Calculated properties

r²SCAN+rVV10, with independent particles predicts that Tl2Re3S6 (C2/c) (gap: own, wavelength: 2000, pitch: 900, height: 1000) has a film refractive index at 2000 nm of 3.41 and an extinction coefficient k of the film at 2000 nm of 0.00.
r²SCAN+rVV10 with the gap of HSE06, with independent particles gives the strontium lanthanum oxide Sr2La2O5 (Cmce, orthorhombic) (gap: HSE06, wavelength: 2000, pitch: 900, height: 1000) a film refractive index at 2000 nm of 2.01 and an extinction coefficient k of the film at 2000 nm of 0.00.